Computed values

Within r2SCAN, a neutral Y vacancy defect in Sr<sub>3</sub>MgY<sub>3</sub>S<sub>8</sub> [R-3m, No. 166] (supercell of 30 atoms) is found to have an average nearest-neighbor outward relaxation at the defect site of 0.114 Å and a maximum host-atom displacement of 0.187 Å.
Within PBEsol, a neutral Zr vacancy defect in Zr<sub>2</sub>BTe [P6<sub>3</sub>/mmc, No. 194] (32-site supercell, all Δμ = 0 relative to the elemental phases) is found to have a defect formation energy of 5.46 eV.
Zr<sub>4</sub>AuC<sub>2</sub>As [P-6m2, No. 187] was studied in PBEsol, where its density of states within about 0.4 eV of the Fermi energy equals 0.540 states/eV per atom.
Within r2SCAN, Al substituting for Pt (4-fold site) in Ba2Pt3CuGe4 [C222] (1 in 9) is found to have a density of states within about 0.4 eV of the Fermi energy of 0.456 states/eV per atom.